With DFT-r2SCAN, we obtain for ScRh2In intermetallic [No. 123] an In 5p electron count per atom (filled states) of 2.2 and a normalized first moment of the occupied In 5p projected density of states about E_F of -3.47 eV. Calculations on Sc4TiO4Se4 [No. 12] with DFT-r2SCAN yield a Se 4p electron count per atom (filled states) of 4.7 and a centre of gravity of the occupied Se 4p states with respect to the top of the valence band of -2.33 eV. Calculations on ZrRhIrZn intermetallic [No. 216] with DFT-r2SCAN yield a Zn 3d electron count per atom (filled states) of 10 and a normalized first moment of the occupied Zn 3d projected density of states about E_F of -7.32 eV. Calculations on C6H6Cl2N4O2 [No. 2] with r2SCAN+rVV10 yield a C 2p electron count per atom (filled states) of 2.2, a centre of gravity of the occupied C 2p states with respect to the top of the valence band of -5.46 eV, a H 1s electron count per atom (filled states) of 0.6, a centre of gravity of the occupied H 1s states with respect to the top of the valence band of -5.08 eV, an O 2p electron count per atom (filled states) of 4.4 and a centre of gravity of the occupied O 2p states with respect to the top of the valence band of -3.41 eV. With DFT-r2SCAN, we obtain for ScNiRh4In2 [P4/mmm] a Sc 3d electron count per atom (filled states) of 1.8, a normalized first moment of the occupied Sc 3d projected density of states about E_F of -2.66 eV, a Ni 3d electron count per atom (filled states) of 8.6, a normalized first moment of the occupied Ni 3d projected density of states about E_F of -2.22 eV, a Rh 4d electron count per atom (filled states) of 8.4 and a normalized first moment of the occupied Rh 4d projected density of states about E_F of -2.46 eV. Calculations on Mg2ZnAl3 intermetallic [No. 8] with DFT-r2SCAN yield a Zn 3d electron count per atom (filled states) of 9.9, a normalized first moment of the occupied Zn 3d projected density of states about E_F of -7.91 eV, an Al 3p electron count per atom (filled states) of 2.8 and a normalized first moment of the occupied Al 3p projected density of states about E_F of -3.25 eV. With r2SCAN+U, we obtain for the lithium bismuth nickel fluoride LiBiNiF6 [No. 102] a F 2p electron count per atom (filled states) of 5.7 and a centre of gravity of the occupied F 2p states with respect to the top of the valence band of -3.14 eV. With DFT-r2SCAN, we obtain for Ag2Au8Bi intermetallic [No. 12] an Ag 4d electron count per atom (filled states) of 9.9, a normalized first moment of the occupied Ag 4d projected density of states about E_F of -4.33 eV, an Au 5d electron count per atom (filled states) of 9.7, a normalized first moment of the occupied Au 5d projected density of states about E_F of -4.30 eV, a Bi 6s electron count per atom (filled states) of 1.9 and a normalized first moment of the occupied Bi 6s projected density of states about E_F of -11.02 eV. Calculations on AgNi2TeO6 [No. 1] with r2SCAN+U yield an Ag 4d electron count per atom (filled states) of 9.5, a centre of gravity of the occupied Ag 4d states with respect to the top of the valence band of -2.93 eV, a Ni 3d electron count per atom (filled states) of 8.2, a centre of gravity of the occupied Ni 3d states with respect to the top of the valence band of -3.11 eV, a Te 5s electron count per atom (filled states) of 0.7 and a centre of gravity of the occupied Te 5s states with respect to the top of the valence band of -10.37 eV. With r2SCAN+U, we obtain for the sodium scandium molybdenum oxide Na4Sc3MoO8 [No. 166] a Sc 3d electron count per atom (filled states) of 1.2, a centre of gravity of the occupied Sc 3d states with respect to the top of the valence band of -3.74 eV, a Mo 4d electron count per atom (filled states) of 4.1, a centre of gravity of the occupied Mo 4d states with respect to the top of the valence band of -2.74 eV, an O 2p electron count per atom (filled states) of 5.1 and a centre of gravity of the occupied O 2p states with respect to the top of the valence band of -3.28 eV. With r2SCAN+rVV10, we obtain for Cs2TaBr5Cl [I4mm] a Cs 5p electron count per atom (filled states) of 6.0, a centre of gravity of the occupied Cs 5p states with respect to the top of the valence band of -8.65 eV, a Ta 5d electron count per atom (filled states) of 3.5, a Br 4p electron count per atom (filled states) of 5.5, a centre of gravity of the occupied Br 4p states with respect to the top of the valence band of -3.57 eV and a Cl 3p electron count per atom (filled states) of 5.4. With DFT-r2SCAN, we obtain for the vanadium selenide V3Se4 [No. 176] a V 3d electron count per atom (filled states) of 3.8, a normalized first moment of the occupied V 3d projected density of states about E_F of -1.85 eV, a Se 4p electron count per atom (filled states) of 4.6 and a normalized first moment of the occupied Se 4p projected density of states about E_F of -3.50 eV.